DFT results

crystal, case, method, remark, result
"Pd_n cluster (n = 2) on silylated α-cristobalite SiO2(101) (OSiMe3 coverage 2.4 nm⁻², OH coverage 2.4 nm⁻²)", "minimum-energy configuration found, non-reacted with the surface", PBEsol, the same calculation in r2SCAN+rVV10 missed its lab check; may include a change of the surface itself; an atom lies within the surface; rests on an intact structure that is metastable against reacting with the surface, "island binding energy per atom with respect to well-separated adatoms (> 0 if bound) 0.12 eV; E_detach (one atom to an isolated adatom) 0.24 eV; formation energy per atom relative to the bulk metal 2.30 eV; per-atom atomisation energy of the adsorbed cluster into gas-phase atoms, leaving the clean slab 2.14 eV"
Pd_4 cluster on the hydroxylated (-111) surface of monoclinic HfO2 with 2.3 nm⁻² terminal OH and 2.3 nm⁻² bridging OH, "adsorption only, no surface reaction", HSE06+D3(BJ)//r2SCAN+rVV10, the same calculation in r2SCAN+rVV10 missed its lab check; may include a change of the surface itself, relative energy of the upright or heaped isomer with respect to the flat-lying isomer -0.57 eV